Compound, System, Method, Remark, Result
heavily doped GaSb (F-43m) with 1.56% substitution of Ga by C ([C] = 2.7×10²⁰ cm⁻³), "periodic dopant array, charge state q = 0, cell fixed to the undoped r2SCAN+rVV10 lattice, no SOC", TASK on r2SCAN geometries, not checked against measurements, theoretical in-gap impurity band centroid above the valence band edge 0.60 eV; theoretical onset of the in-gap impurity band (VBM set to zero) 0.07 eV; theoretical upper edge of the in-gap impurity band relative to the VBM 0.73 eV; electron occupancy of the impurity band in the bandgap 50 %; C-projected weight of the in-gap impurity band 13 %; contribution of the atoms neighboring C to the in-gap impurity band 38 %
"O-substituted Si3Ge (P-4m2, 2.08% of Si atoms replaced, dopant density 7.5×10²⁰ cm⁻³)", "ordered alloy, charge-neutral dopants repeated periodically, Si_2Ge_2-coordinated site, cell at the pristine-host r2SCAN lattice, site symmetry mm2 (C2v), spin-orbit omitted", TASK on r2SCAN geometries, not checked against measurements; the valence band edge is ill-defined, theoretical in-gap impurity band centroid above the valence band edge 0.47 eV; theoretical onset of the in-gap impurity band (VBM set to zero) 0.26 eV; theoretical upper edge of the in-gap impurity band relative to the VBM 0.79 eV; electron occupancy of the impurity band in the bandgap 0.0 %; O-projected weight of the in-gap impurity band 1 %; contribution of the atoms neighboring O to the in-gap impurity band 49 %
4H-SiC (P63mc) doped with 7.6×10²⁰ cm⁻³ Pb (1.56% of the C sublattice), "neutral dopant in a periodic supercell, hexagonal site with 4 Si neighbors, undoped r2SCAN lattice parameters, 3m site symmetry, without SOC", r2SCAN, "not checked against measurements; another form is close in energy, and other methods may prefer it", theoretical in-gap impurity band centroid above the valence band edge 0.94 eV; theoretical onset of the in-gap impurity band (VBM set to zero) 0.73 eV; theoretical upper edge of the in-gap impurity band relative to the VBM 1.27 eV; electron occupancy of the impurity band in the bandgap 100 %; Pb-projected weight of the in-gap impurity band 31 %; contribution of the atoms neighboring Pb to the in-gap impurity band 21 %
2H-MoSe2 (P63/mmc) with a substitutional Zr_Mo density of 6.7×10²⁰ cm⁻³ (4.17% of the Mo sublattice), "neutral dopants periodically arranged in the layered bulk, cell fixed to the undoped r2SCAN+rVV10 one, spin-orbit interaction omitted", HSE06 on r2SCAN+rVV10 geometries, not checked against measurements; its carriers are neither clearly free nor bound; the valence band edge is ill-defined, theoretical in-gap impurity band centroid above the valence band edge 0.10 eV; theoretical onset of the in-gap impurity band (VBM set to zero) 0.05 eV; theoretical upper edge of the in-gap impurity band relative to the VBM 0.23 eV; electron occupancy of the impurity band in the bandgap 5 %; Zr-projected weight of the in-gap impurity band 10 %; contribution of the atoms neighboring Zr to the in-gap impurity band 11 %
InGaZnO4 (space group R3m) with 6.25% B substitution on the Ga sublattice (7.7×10²⁰ cm⁻³), "crystal with separate Ga and Zn layers, neutral dopants in a periodic supercell, undoped r2SCAN lattice parameters, C_s site symmetry, without SOC", LAK on r2SCAN geometries, not checked against measurements; the valence band edge is ill-defined, theoretical in-gap impurity band centroid above the valence band edge 0.24 eV; theoretical onset of the in-gap impurity band (VBM set to zero) 0.22 eV; theoretical upper edge of the in-gap impurity band relative to the VBM 0.27 eV; electron occupancy of the impurity band in the bandgap 100 %; B-projected weight of the in-gap impurity band 0.0 %; contribution of the atoms neighboring B to the in-gap impurity band 28 %